Computed values

| Formula | Symmetry | Case | Method | Remark | Specific surface energy [J m-2] |
|---|---|---|---|---|---|
| monoclinic In2S2Se | No. 15 | (001) facet, 14.9 Å thick film | PET-OMAD-S (machine-learned potential) | - | 0.14 |
| orthorhombic Pt5Cu2Ga | No. 55 | (100) facet, 10.7 Å thick film | DFT (PBEsol) | - | 2.12 |
| monoclinic NaAsS2 | No. 15 | (001) facet, 5.5 Å thick film | vdW-DF2 | doubtful: it includes the strain energy of another functional's geometry | 0.17 |
| tetragonal Y5PtAu4 | No. 123 | (110) facet, 5.0 Å thick film | PET-OMat-S (machine-learned potential) | - | 0.83 |
| tetragonal Y3AuZn2 | No. 123 | (110) facet, 10.0 Å thick film | DFT (PBEsol) | - | 1.16 |
| hexagonal Ca2RuGa3 | No. 194 | (10-10) facet, 9.5 Å thick film | MS-B86bl | doubtful: it includes the strain energy of another functional's geometry | 0.81 |
| TiTa4Mo5 | P4/mmm | (110) surface, 6.8 Å film | HSE06 hybrid DFT | doubtful: it includes the strain energy of another functional's geometry | 2.90 |
| rhombohedral MgZn3Se3Te | No. 160 | (11-20) facet, 4.1 Å thick film | r2SCAN meta-GGA | - | 0.32 |
| Mg3SSe2 | Cc | (010) surface, 6.2 Å film | DFT-LDA | doubtful: it includes the strain energy of another functional's geometry | 0.70 |
| orthorhombic TaNb2Mo3 | No. 35 | (100) facet, 9.6 Å thick film | HSE06 hybrid DFT | doubtful: it includes the strain energy of another functional's geometry | 3.30 |
| trigonal BaMnP2S8 | No. 147 | (11-20) facet, 8.7 Å thick film | HSE06 hybrid DFT | doubtful: it includes the strain energy of another functional's geometry | 0.32 |
| monoclinic Y2Al3Si2 | No. 12 | (100) facet, 19.8 Å thick film | DFT-LDA | doubtful: it includes the strain energy of another functional's geometry | 1.44 |
| monoclinic WGeAs | No. 12 | (110) facet, 12.1 Å thick film | r2SCAN meta-GGA | - | 1.56 |
| orthorhombic CaMgGe | No. 62 | (001) facet, 16.6 Å thick film | DFT (PBEsol) | - | 0.91 |
| tetragonal KRh2As2 | No. 139 | (100) facet, 7.9 Å thick film | DFT (PBEsol) | - | 1.07 |
| orthorhombic TaPt5 | No. 65 | (010) facet, 17.7 Å thick film | r²SCAN+SOC | doubtful: it includes the strain energy of another functional's geometry | 1.72 |